First-principles data

- PtCuZn [I4mm, no. 107]: SCAN formation energy -0.3 eV/atom
- Sr2HgP2 [I4/mmm, no. 139]: PET-OMat-S (machine-learned potential) shear modulus (Hill average) 9.95 GPa, Young's modulus (Hill average) 27.18 GPa, elastic constant C11 65.06 GPa, elastic constant C12 25.53 GPa, elastic constant C13 8.06 GPa, elastic constant C33 90.83 GPa
- GaIn3PAs3 [Cm, no. 8]: SCAN+rVV10 volume 26 Å³/atom
- Cd3Zn2Se2Te3 [Imm2, no. 44]: Stillinger-Weber (force field) (remark: without LO-TO splitting) highest zone-center phonon 305 cm-1
- FrCs3Br4 [Cmmm, no. 65]: DFT-HSE06 calculated smallest direct gap 5.285 eV
- CsHO [Cmc21, no. 36], ε_biax = -3% in the (001) plane: AK13 mean electronic relative permittivity 2.558, long-wavelength refractive index (mean over directions) 1.599
- Ga3Al3P4Sb2 [Pmm2, no. 25]: DFT-PBEsol formation energy -0.3 eV/atom
- B6P2AsSb3 [P3m1, no. 156]: HISS volume 15 Å³/atom